DFT results

With PBEsol at r²SCAN's lattice, we obtain for Ge on Si's site next to interstitial N in diamond cubic Si in Fd-3m (charge 0, Cs symmetry) (remark: further local modes may be missing) a mean distance from N to 3 Si neighbours (for the defect's N, 64-site cell, one k-point) of 1.757 Å. With r²SCAN on HSE06 geometries, we obtain for germanium on the silicon site neighboring aluminum on the silicon site in α-quartz silicon(IV) oxide in P3$_2$21 (charge 0, spin 1/2, about C1 symmetry, nucleus: O with 1 Si at 1.62 Å and 1 Ge at 1.71 Å, 2.82 Å from the atom with the most spin) (remark: HSE06, which gave the structure, may spread the hole too far; in a test radical the isotropic part was over 25% off the all-electron value) an isotropic ¹⁷O hyperfine coupling a of -1.10 MHz and an axial ¹⁷O hyperfine coupling b (A∥ = a + 2b) of -7.25 MHz. With PBEsol on HSE06 geometries, we obtain for copper on the titanium site in anatase titanium(IV) oxide (charge 0, spin 3/2, about C2v symmetry, nucleus: O with 1 Cu at 2.02 Å and 2 Ti at 2.10 Å, 2.02 Å from the atom with the most spin) (remark: a lower, rearranged state exists) an isotropic ¹⁷O hyperfine coupling a of -18.1 MHz, an axial ¹⁷O hyperfine coupling b (A∥ = a + 2b) of -26.3 MHz, a quadrupole coupling eQVzz/h of ¹⁷O of -7.58 MHz and a net spin on the atom (in its Voronoi cell) of 0.839 electrons. Calculations on yttrium hexaboride in Pm$\bar{3}$m (geometry optimized at the r²SCAN level) with PBEsol yield a mean Fermi velocity of 10.3 ×10⁵ m/s.